First-principles data

[r2SCAN+rVV10] MFM capacitor at 0 V (ferroelectric: Pca21 HfO2 (111), both electrodes: Au (111)), 6 cation layers thick, fcc Au strained to match the film, abrupt interfaces, single domain, polarization referenced to cubic fluorite (remark: not checked against measurements): lower principal value of the electrode's lattice-mismatch strain when fitted to the film (positive if stretched) = -7.7 %, electrode ε1 (higher principal value, matched to film, tensile +) = -5.2 %
[r2SCAN+rVV10] a shorted capacitor of tetragonal (P4mm) KNbO3 (001) between Co-ended CoAl(001) electrodes, 16 cation planes thick, ending in NbO2 below and KO above, CsCl-type CoAl strained to fit the film, abrupt single-domain model (remark: not checked against measurements): lower principal value of the electrode's lattice-mismatch strain when fitted to the film (positive if stretched) = -0.3 %, electrode ε1 (higher principal value, matched to film, tensile +) = -0.3 %
[r2SCAN+rVV10] tetragonal P4mm PbZr0.5Ti0.5O3(001) slab between two VN(001) contacts held at the same potential, 17 cation planes thick, ending in (Zr,Ti)O2, ordered alloy, rock-salt VN strained to fit the film, abrupt single-domain model (remark: not checked against measurements): lower principal value of the electrode's lattice-mismatch strain when fitted to the film (positive if stretched) = -2.7 %, electrode ε1 (higher principal value, matched to film, tensile +) = -2.7 %
[r2SCAN+rVV10] T-phase (P4mm) PbZr0.5Ti0.5O3 (001) layer between two grounded Ni (001) contacts, 17 cation layers, terminated in PbO, ordered (not random) alloy, fcc Ni strained to fit the film, single domain (remark: not checked against measurements): lower principal value of the electrode's lattice-mismatch strain when fitted to the film (positive if stretched) = 2.8 %, electrode ε1 (higher principal value, matched to film, tensile +) = 2.8 %